DFT results

Formula & Symmetry & Theory & Volume [Å³ per atom] \\
\hline
ordered Ge$_{0.25}$Si$_{0.75}$ & P2$_1$/m & PET-OMat-S (machine-learned potential) & 21.1 \\
AgVP$_2$ & R-3m & PET-OMat-S (machine-learned potential) & 15.5 \\